{"compound": "half-Heusler CuMgSb", "space_group": "F-43m", "method": "PBEsol", "highest zone-centre vibration of the computed cell [cm⁻¹]": 235.8}